Simulation summary

the in-layer Fe interstitial defect in free-standing ML 2H-WS2 was studied in rev-vdW-DF2 (remark: a further charge may be stable), where its ground-state charge for electron chemical potential at midgap equals 0.00 e.

W adsorbed on free-standing single-layer 2H-MoS2 was studied in DFT-HSE06, where its ground-state charge for electron chemical potential at midgap equals 0.00 e, its most positive stable charge state equals 1 e and its minimum stable charge state equals -1 e.